DFT-PBEsol run on chalcopyrite AgGaS2 in I-42d, +1.5% uniaxial strain along [001] finished: energy relative to the unstrained cell = 0.544 meV/atom, uniaxial stress, positive in tension = 0.565 GPa
DFT-r2SCAN run on ordered Rb0.6K0.4I in #71 finished: mean electron effective mass = 0.35 m_e
DFT-PBEsol run on BeCuAs in #166 finished: elastic Debye temperature = 342.1 K
MACE-MPA-0 (machine-learned potential) run on BaScGaTe4 in #111 finished: shear modulus (Hill average) = 11.60 GPa, Young's modulus (Hill average) = 29.08 GPa, elastic constant C11 = 30.29 GPa, elastic constant C12 = 10.11 GPa, elastic constant C13 = 12.35 GPa, elastic constant C33 = 53.29 GPa
HSE12s run on silicon ditelluride (SiTe2) in #72 finished: calculated smallest direct gap = 0.876 eV
DFT-PBEsol run on BaCd2O3 in #164 (remark: doubtful) finished: static dielectric constant = 24.6
DFT-PBEsol run on Hf2IrNi3 in #166 finished: bulk modulus = 219 GPa
DFT-r2SCAN run on CdInAlTe4 in #82 finished: lowest optical phonon at the zone centre (negative if imaginary) = 50.02 cm⁻¹
DFT-r2SCAN run on Tl2BaSn2Te4 in #12 (remark: doubtful) finished: mean electronic relative permittivity = 12.24, long-wavelength refractive index (mean over directions) = 3.499
DFT-PBEsol run on Pd2B in #12 finished: electron-phonon coupling constant λ = 0.397, electrons' mean free path at 300 K = 7.615 nm
PBEsol+DMFT run on Fe5Ga in C2/m finished: largest lasting moment of a d shell in the paramagnet = 1.973 μB, largest instantaneous moment of a d shell = 2.430 μB
rVV10 run on Bi2S2Se in #166 finished: elastic constant C13 = 23.86 GPa, elastic constant C33 = 42.79 GPa, elastic constant C44 = 22.82 GPa, Poisson's ratio (Hill average) = 0.260